Calculated properties

(0 1 0)-oriented monoclinic GeSiC surface (Cm), film 6.6 angstroms in thickness
functional: SevenNet-l3i5 (machine-learned potential)
surface energy: 0.83 J/m²

orthorhombic Ni$_{4}$ZrTiHfSi$_{4}$ (Imm2)
functional: PBEsol
volume: 13.4 Å³ per atom

rhombohedral Cu$_{2}$YMg$_{4}$ (R$\bar{3}$m), neutral interstitial C atom, pure-element reservoirs, 28-atom supercell
functional: HSE06
remark: doubtful: it includes the strain energy of another functional's geometry
formation energy: 1.23 eV

(1 1 0)-oriented tetragonal Rh$_{2}$WMg surface (P4/mmm), film 8.1 angstroms in thickness
functional: MS-PBEl
density of states within about 0.2 eV of the Fermi level: 0.753 states/eV per atom

tetragonal RhTi$_{2}$ (I4/mmm), substitutional Mg on the Rh site, 1 of 9 replaced
functional: HSE06
density of states within about 0.4 eV of the Fermi level: 0.417 states/eV per atom

monoclinic Mo$_{2}$WS$_{6}$ (Cm), freestanding sheet, 2L
functional: r2SCAN+D3(BJ)
cleavage energy: 0.47 J/m²

TiCrAs (P-62m), (10-10) surface, 22.7 Å film
functional: r2SCAN
remark: doubtful
surface energy: 1.65 J/m²

monoclinic InY$_{4}$S$_{2}$ (P2$_{1}$/m), substitutional Sn on the In site, 1 of 4 replaced
functional: r2SCAN+SOC
density of states within about 0.4 eV of the Fermi level: 0.590 states/eV per atom

hexagonal CrNi$_{12}$Ge$_{5}$ (P$\bar{6}$2m), mid pair
functional: PBEsol
density of states within about 0.4 eV of the Fermi level: 0.733 states/eV per atom
spin polarisation near the Fermi level: 16.32 %
net spin moment of the cell: 6.091 μB
largest spin moment on one atom: 2.213 μB
interaction energy of the pair (negative for attraction): -0.127 eV

monoclinic AsP (P2/m), freestanding sheet, 2L
functional: optB88-vdW
ionization energy: 5.22 eV

(1 0 0)-oriented orthorhombic HgAg$_{2}$SI$_{2}$ surface (Cmc2$_{1}$), film 6.8 angstroms in thickness
functional: PBEsol
electron affinity: 4.13 eV

hexagonal Zr$_{2}$N$_{2}$Se (P6$_{3}$/mmc), substitutional Si on the N site, 1 of 16 replaced
functional: LDA
remark: doubtful: it includes the strain energy of another functional's geometry
substitution energy: 6.66 eV

(0 1 0)-oriented monoclinic Ca$_{4}$PBr$_{5}$ surface (C2/m), film 4.2 angstroms in thickness
functional: HSE06
electron affinity: 2.61 eV

trigonal Ti$_{6}$GeSi$_{2}$ (P31m), substitutional Mn on the Ti site (11-fold site), 1 of 18 replaced
functional: HSE06
remark: doubtful: the cells may be in different spin or electronic states, so their differences needn't come from the stated change
density of states within about 0.4 eV of the Fermi level: 0.417 states/eV per atom

tetragonal PtCoO$_{4}$ (I4$_{1}$md)
functional: HSE06
density of states within about 0.4 eV of the Fermi level: 0.131 states/eV per atom
spin polarisation near the Fermi level: -94.69 %
largest spin moment on one atom: 0.325 μB

(0 0 1)-oriented orthorhombic NiFe$_{5}$Hf$_{6}$ surface (Immm), film 6.6 angstroms in thickness
functional: HISS
remark: doubtful
work function: 4.34 eV

Ti3Au3Zn3Al2Ga (P-1)
functional: PET-OMAD-S (machine-learned potential)
shear modulus (Hill average): 50.66 GPa
Young's modulus (Hill average): 133.8 GPa
highest zone-centre vibration of the computed cell: 330.8 cm⁻¹
energy of mixing from TiAuZnGa and TiAuZnAl in the Pmmm structure: 0.861 meV/atom
Poisson's ratio (Hill average): 0.321
longitudinal speed of sound in a polycrystal: 4.490 km/s

At, Se substituting for At in a sheet, 1 in 32
functional: r2SCAN
height between the outermost atoms: 0.000 Å

(1 0 0)-oriented tetragonal Cu$_{2}$Ni$_{3}$Co$_{2}$ surface (I4mm), film 3.7 angstroms in thickness
functional: PBEsol
density of states within about 0.2 eV of the Fermi level: 1.157 states/eV per atom
spin polarisation near the Fermi level: -72.35 %
largest spin moment on one atom: 1.953 μB

cubic TlLu$_{3}$C (Pm$\bar{3}$m)
functional: HSE06
density of states within about 0.4 eV of the Fermi level: 0.104 states/eV per atom

tetragonal Bi$_{3}$SnIn$_{12}$ (P4/mmm)
functional: mBEEF
remark: doubtful
density of states within about 0.4 eV of the Fermi level: 0.449 states/eV per atom

monoclinic Al$_{5}$YN$_{6}$ (P2/m)
functional: r2SCAN
remark: doubtful: it includes the strain energy of another functional's geometry
formation energy: -1.39 eV per atom

CoNi3Al4 (Cmmm), Zn substituting for Al, 6.25% Zn
functional: HSE06
density of states within about 0.4 eV of the Fermi level: 0.225 states/eV per atom
spin polarisation near the Fermi level: 0.94 %
largest spin moment on one atom: 1.462 μB

(1 1 0)-oriented cubic InZnLaCa surface (F$\bar{4}$3m), film 10.7 angstroms in thickness
functional: HISS
remark: doubtful
density of states within about 0.2 eV of the Fermi level: 0.496 states/eV per atom